First-principles data

Formula & System & Functional & Remark & Result \\
\hline
SnF3(100) covered by TiC(100) & - & r2SCAN+rVV10 with HSE06 band edges & this method failed a lab check: a barrier's change between two metals on one substrate & electron barrier 2.14 eV; hole barrier 1.83 eV \\
CaZn2As2(0001) covered by NiSi2(111) & - & r2SCAN+rVV10 with HSE06 band edges & this method failed a lab check: a barrier's change between two metals on one substrate & electron barrier 1.03 eV; hole barrier 0.18 eV \\
hexagonal GaN(11-20) with a GaP(100) overlayer & - & r2SCAN+rVV10 & - & work of separation 1.81 J/m²; shortest distance across 1.92 Å; interface dipole -0.55 eV \\
NiSi0.5Ge0.5(010)/Si0.5Ge0.5(001) interface with P substituted for Ge or Si & 0.81×10¹⁴ per cm² & r2SCAN meta-GGA & an idealized interface; this method failed its lab check & shift of the electron barrier (doped less clean) -0.01 eV \\